O vacancy with added F near the interface of SiO2 on the polar faces of 4H-SiC, 0.9 Å into the amorphous SiO2 from interface 1, the Si face, (0001), of 4H-SiC against SiO2 | HSE06 (remark: one site in one model; the passivant doesn't stay bonded at the defect; not checked against measurements) | binding energy (positive if bound) relative to interstitial F 3.2 Å into the amorphous SiO2 (Fermi level at the CBM of 4H-SiC) 0.72 eV